{"compound": "Sn6GeSi5", "space_group": "P3m1", "system": "+0.75% biaxial strain in the (11-20) plane", "method": "r2SCAN", "volume [A^3/atom]": 28}
{"compound": "WMo2Pt2", "space_group": "I4mm", "method": "EAM (force field)", "remark": "doubtful: it relaxed to a cell whose proportions differ from the given one's by over 8%", "Hill shear modulus [GPa]": 84.07, "modulus of elasticity (Hill average) [GPa]": 226.0, "c11 [GPa]": 343.6, "c12 [GPa]": 188.0, "c13 [GPa]": 196.1, "c33 [GPa]": 330.3}
{"compound": "Co3Au3Sn2", "space_group": "Pm", "system": "+2% uniaxial strain along [010]", "method": "PBEsol", "density of states N(E) averaged over approximately EF ± 0.4 eV [states/eV per atom]": 1.006, "largest on-site spin moment [Bohr magnetons]": 1.202, "total energy per atom referenced to zero strain [meV/atom]": 1.813, "applied uniaxial stress (σ > 0 for tension) [GPa]": 1.840}
{"compound": "CaBiAsO6", "space_group": "P312", "method": "SevenNet-0 (machine-learned potential)", "lowest optical-branch frequency at the BZ center (negative for an imaginary mode) [cm^-1]": 95.10}